At the LDA level, Si₃Ge₄ (R3̄m, rhombohedral) (remark: doubtful: it includes the strain energy of another functional's geometry) shows an E_f of 0.02 eV atom⁻¹.
According to WC, BeCdZn₂S₄ (beryllium cadmium zinc sulfide) (R3m, rhombohedral) (remark: doubtful: it includes the strain energy of another functional's geometry) has an E_f of -0.77 eV atom⁻¹.
At the GGA-PBEsol level, Mg2SiO4 (Cmc21) shows an E_f of -2.72 eV atom⁻¹. Experimentally, Mg2SiO4 (Pnma) has a formation enthalpy of -2174 kJ/mol (298 K).
At the WC level, K2SeCl4 (I4/mmm) shows an E_f of -1.30 eV atom⁻¹.
According to HSE, Ga₃AlP₂Sb₂ (Pmm2, orthorhombic) has an E_f of -0.34 eV atom⁻¹.
According to SevenNet-0 (machine-learned potential), BiAsO₄ (bismuth arsenate) (Pbcn, orthorhombic) has an E_f of -1.33 eV atom⁻¹. As measured, BiAsO4 (phase not stated) has a formation enthalpy of -795.21 kJ/mol (298.15 K).
According to PET-OMAD-S (machine-learned potential), C40 tantalum digermanide has an E_f of -0.32 eV atom⁻¹.
At the MACE-MPA-0 (machine-learned potential) level, K₃TaSeTe₃ (R3m, rhombohedral) shows an E_f of -0.90 eV atom⁻¹.
At the HSE level, Al₅NP₄ (R3m, rhombohedral) shows an E_f of -0.66 eV atom⁻¹.
According to HSE, InAl₃GaPAs₄ (Cm, monoclinic) has an E_f of -0.54 eV atom⁻¹.
At the HSE level, Be2Zn3CdSe4Te2 (P1) shows an E_f of -0.73 eV atom⁻¹.
According to GGA-PBEsol, GaAlN₂ (gallium aluminum nitride) (C2/m, monoclinic) has an E_f of -0.89 eV atom⁻¹.
According to GGA-PBEsol, PtAg₅ intermetallic (P6̄2m, hexagonal) has an E_f of 0.01 eV atom⁻¹.
According to MS1, AgSeF6 (Fm-3m) has an E_f of -1.41 eV atom⁻¹.
At the r²SCAN level, Cd₆S₃Se₂Te (R3m, rhombohedral) shows an E_f of -0.74 eV atom⁻¹.
According to LDA, VSn₂S₆ (vanadium tin sulfide) (R3̄, rhombohedral) (remark: doubtful: it includes the strain energy of another functional's geometry) has an E_f of -0.60 eV atom⁻¹.